rhombohedral NaRhF6 (R-3, rhombohedral), ε_biax = -2.4% in the (0001) plane, all other strains zero by SevenNet-0 (machine-learned potential) (remark: doubtful: it relaxed to a cell whose proportions differ from the given one's by over 8%; without LO-TO splitting) => highest phonon wavenumber at q = 0 (without LO–TO splitting) 600 cm-1
NbRuNiAl (P4mm) by MACE-MPA-0 (machine-learned potential) (remark: without LO-TO splitting) => highest phonon wavenumber at q = 0 (without LO–TO splitting) 284 cm-1
cubic Ti3AlB (Pm-3m, cubic) by DFT (LDA) (remark: without LO-TO splitting) => highest phonon wavenumber at q = 0 (without LO–TO splitting) 733 cm-1
monoclinic In2Ga2S3Se (Cm, monoclinic) by r2SCAN+D3(BJ) (remark: without LO-TO splitting) => highest phonon wavenumber at q = 0 (without LO–TO splitting) 339 cm-1